Computed values

## B-Ta2O5 in C2/c, (001) surface, 8.0 Å film
HSEsol results
calculated energy gap: 4.39 eV
experiment: bulk Ta2O5 (phase not stated): band gap = 3.9 eV

## Ti3Fe2Pd, (110)-oriented slab, approximately 8 Å thick, indexed in the ordered unit cell, with Mn on the outermost Fe sites
AM05 results
calculated energy gap: 0.00 eV

## tetragonal H4NI in P4/nmm, No. 129, freestanding sheet, number of layers: 1
HSE06+D3 results
calculated energy gap: 5.38 eV

## tetragonal Mg5LaAg4 in P4/mmm, No. 123
HISS results
calculated energy gap: 0.00 eV

## tetragonal ScRuNiSi2 in I-4m2, No. 119, (100)-oriented surface, slab thickness = 9.6 Å
HSE12s results
calculated energy gap: 0.00 eV

## monoclinic ordered In0.8Ga0.2As0.6Sb0.4 in Cm, No. 8, (010)-oriented surface, slab thickness = 6.6 Å
N12-SX results
calculated energy gap: 0.91 eV

## tetragonal TiNb2Ru3 in P4/mmm, No. 123, (110)-oriented surface, slab thickness = 10.7 Å
GGA-PBEsol results
calculated energy gap: 0.00 eV

## monoclinic SiC3O8 in C2, No. 5
B3PW91 results
calculated energy gap: 9.39 eV